Computed values

According to r2SCAN+D3(BJ), Nb3WSe7Te (P3m1, trigonal) (+0.75% biaxial strain parallel to (0001)) has a ΔE vs. the undeformed cell of 1.317 meV/atom and a mean biaxial stress (tension positive) of 1.435 GPa.
According to PBE+D3(BJ), HgCdSe2 (P-4m2, tetragonal) (+0.5% biaxial strain parallel to (001)) has an atomic volume of 29.2 Å³/atom.
According to PET-OMat-S (machine-learned potential), MoHfN2 (P-3m1, trigonal) has a compression modulus of 274 GPa.
At the DFT (PBEsol) level, GaPtMn2 (Pmmm, orthorhombic) (uniaxial strain ∥ [010]: -2%) shows a distance from Mn to its farthest first-shell neighbor of 2.764 Å and an average transverse strain of 0.771 %.